Calculated properties

* tetragonal TiNb5Ru10B4 (P4/m), 99Ru Mössbauer parameters: r²SCAN average isomer shift relative to Ru metal -0.10 mm/s